Simulation summary

Formula, Space group, Case, Functional, Remark, Result
MgMn2SSe2, "Imm2, No. 44", -, DFT (PBEsol), not the ground state, "shear modulus (VRH average) 13.94 GPa; VRH Young's modulus 38.61 GPa; largest atomic spin magnetic moment 4.350 μB; Poisson's ratio (Voigt–Reuss–Hill average) 0.385; speed of sound (longitudinal, polycrystalline) 4.452 km/s; S-wave velocity of the polycrystalline material 1.928 km/s"
CrGa, "Fd-3m, No. 227", -, mBEEF, -, largest atomic spin magnetic moment 3.617 μB
Cd3SnHgSe5, "R3m, No. 160", -, PET-OMat-S (machine-learned potential), -, formation energy from the elements -0.4 eV/atom
IrRhSi2, P21/m, -, AM05, "doubtful: the average over energy may be far from the value at the Fermi level itself, and can even change the other way", electronic DOS in a window of about ±0.2 eV centered on the Fermi energy 0.346 states/eV per atom
CrGeO4, "P-421m, No. 113", -, TPSS, -, total magnetic moment per atom 0.3 Bohr magnetons per atom
Na2AlF5, "Immm, No. 71", on the lattice of Ag2AlF5, PET-MAD-S 1.6 (machine-learned potential), -, "shear modulus (VRH average) 25.67 GPa; VRH Young's modulus 62.70 GPa; Poisson's ratio (Voigt–Reuss–Hill average) 0.221; speed of sound (longitudinal, polycrystalline) 5.151 km/s; S-wave velocity of the polycrystalline material 3.082 km/s; θD from elastic constants 432.9 K"
Pb4Sn3S7, "Imm2, No. 44", -4.5% uniaxial strain along [100], vdW-DF3-opt2, -, calculated bandgap 0.0 eV
Ca3ScAu4, "P4/mmm, No. 123", -1.5% biaxial strain in the (001) plane, DFT (r2SCAN), -, electronic DOS in a window of about ±0.2 eV centered on the Fermi energy 0.672 states/eV per atom; average in-plane stress (tensile positive) -1.473 GPa